Calculated properties

Q: What does HSE06 on r2SCAN geometries give for an O atom (bonded to 3 Ga; 2.79 Å from the defect) at an O vacancy holding one H (charge +1; as H on metal; the missing O was bonded to 1 In, 1 Ga and 1 Zn; nearest metals Ga at 1.9 Å, In at 2.2 Å, Zn at 2.2 Å, Ga at 3.4 Å and Ga at 3.6 Å) in amorphous In-Ga-Zn oxide (In:Ga:Zn = 1:4:1) (remark: such values missed their lab check; a learned potential made the glass)?
A: The ¹⁷O quadrupolar coupling constant C_Q is 5.48 MHz.

Q: What does LAK on r2SCAN geometries give for an O atom (bonded to 1 Ga and 2 Zn; 3.62 Å from the defect) at an O vacancy holding one H (charge -1; as H on metal; the missing O was bonded to 1 Ga and 3 Zn; nearest metals Ga at 1.6 Å, Zn at 1.8 Å, Zn at 2.1 Å, Zn at 2.7 Å and Ga at 3.2 Å) in Ga-Zn-O in the amorphous phase (Ga:Zn at. ratio 1:5) (remark: such values missed their lab check; a learned potential made the glass; metals trap two of the electrons, and in HSE06 such forms are almost never as stable as charge +1)?
A: The ¹⁷O quadrupolar coupling constant C_Q is 3.73 MHz.

Task: estimate the r²SCAN result for an O atom (bonded to 2 In and 1 Ga at 1.82 to 2.12 Å) in amorphous In-Ga oxide (In:Ga = 3:1) (defect-free, quenched sample 6) (remark: such values missed their lab check; a learned potential made the glass).
Answer: ¹⁷O quadrupolar coupling constant C_Q 2.76 MHz and asymmetry parameter of the nuclear quadrupole interaction 0.33

Task: estimate the r²SCAN result for an O atom (bonded to 1 In, 1 Ga and 1 Zn; 2.53 Å from the defect) at an O vacancy holding one H (charge -1; as H on metal; the missing O was bonded to 1 In, 1 Ga and 1 Zn; nearest metals Ga at 1.7 Å, Zn at 1.7 Å, In at 2.4 Å, Ga at 2.6 Å and In at 2.9 Å) in non-crystalline InGaZnO₄ (remark: such values missed their lab check; a learned potential made the glass; it may ionize in a larger cell; metals trap two of the electrons, and in HSE06 such forms are almost never as stable as charge +1).
Answer: ¹⁷O quadrupolar coupling constant C_Q 4.71 MHz and asymmetry parameter of the nuclear quadrupole interaction 0.69

Q: What does HSE06 on r2SCAN geometries give for an O atom (bonded to 2 In and 1 Zn at 1.85 to 2.08 Å) in In-Zn-O in the amorphous phase (In:Zn at. ratio 1:1) (pristine, quenched model 5) (remark: such values missed their lab check; a learned potential made the glass)?
A: The ¹⁷O quadrupolar coupling constant C_Q is 3.74 MHz.

Task: estimate the LAK on r2SCAN geometries result for an O atom (bonded to 1 In and 2 Ga; 2.97 Å from the defect) at an O vacancy (charge 0; the missing O was bonded to 3 Ga; nearest metals Ga at 1.5 Å, Ga at 1.6 Å, Ga at 2.4 Å, In at 3.4 Å and Ga at 3.4 Å) in In-Ga-O in the amorphous phase (In:Ga at. ratio 1:1) (remark: such values missed their lab check; a learned potential made the glass).
Answer: ¹⁷O quadrupolar coupling constant C_Q 5.01 MHz

Task: estimate the HSE06 on r2SCAN geometries result for an O atom (bonded to 1 In and 3 Zn; 3.21 Å from the defect) at interstitial H (charge -1; as a hydroxyl; nearest metals Zn at 2.5 Å, Zn at 2.5 Å, Zn at 2.5 Å, Zn at 2.6 Å and Zn at 3.1 Å) in In-Zn-O in the amorphous phase (In:Zn at. ratio 1:5) (remark: such values missed their lab check; a learned potential made the glass; it may ionize in a larger cell; metals trap two of the electrons, and in HSE06 such forms are almost never as stable as charge +1).
Answer: ¹⁷O quadrupolar coupling constant C_Q 2.46 MHz

Q: What does HSE06 on r2SCAN geometries give for an O atom (bonded to 1 In and 2 Ga; 3.91 Å from the defect) at interstitial H (charge +1; as a hydroxyl; nearest metals Ga at 2.5 Å, Ga at 2.6 Å, In at 2.7 Å, Ga at 3.2 Å and Ga at 3.4 Å) in In-Ga-O in the amorphous phase (In:Ga at. ratio 1:5) (remark: such values missed their lab check; a learned potential made the glass; includes a lasting rearrangement of the glass)?
A: The ¹⁷O quadrupolar coupling constant C_Q is 4.83 MHz.

Task: estimate the HSE06 on r2SCAN geometries result for an O atom (bonded to 2 In and 2 Zn; 3.05 Å from the defect) at an O vacancy holding one H (charge +1; as H on metal; the missing O was bonded to 4 In; nearest metals In at 2.1 Å, In at 2.2 Å, In at 2.4 Å, In at 2.7 Å and Zn at 3.0 Å) in amorphous In-Ga-Zn oxide (In:Ga:Zn = 2:1:3) (remark: such values missed their lab check; a learned potential made the glass; the sign means little, as η is near 1).
Answer: ¹⁷O quadrupolar coupling constant C_Q 2.71 MHz

Q: What does HSE06 on r2SCAN geometries give for an O atom (bonded to 2 In and 1 Ga at 1.80 to 2.09 Å) in amorphous indium gallium zinc oxide with an atomic ratio of In:Ga:Zn = 3:1:1 (pristine, quenched model 5) (remark: such values missed their lab check; a learned potential made the glass)?
A: The ¹⁷O quadrupolar coupling constant C_Q is 4.68 MHz.

Task: estimate the HSE06 on r2SCAN geometries result for an O atom (bonded to 1 Ga and 3 Zn at 1.87 to 2.11 Å) in Ga-Zn-O in the amorphous phase (Ga:Zn at. ratio 1:2) (pristine, quenched model 6) (remark: such values missed their lab check; a learned potential made the glass).
Answer: ¹⁷O quadrupolar coupling constant C_Q 2.91 MHz

Task: estimate the r²SCAN result for an O atom (bonded to 1 In and 2 Ga; to 2 In and 2 Ga without the defect; 3.12 Å from the defect) at interstitial H (charge +1; as a hydroxyl; nearest metals Ga at 2.3 Å, In at 2.7 Å, Ga at 3.1 Å, In at 3.3 Å and Ga at 3.3 Å) in In-Ga-O in the amorphous phase (In:Ga at. ratio 1:2) (remark: such values missed their lab check; a learned potential made the glass).
Answer: ¹⁷O quadrupolar coupling constant C_Q 3.24 MHz and asymmetry parameter of the nuclear quadrupole interaction 0.12